Calculated properties

[r2SCAN meta-GGA] orthorhombic LiBaBr3 in Ama2, #40: mass per unit volume = 4.25 g/cm^3, energy above the convex hull of competing phases = 20 meV atom⁻¹, cohesive energy = 3.73 eV per atom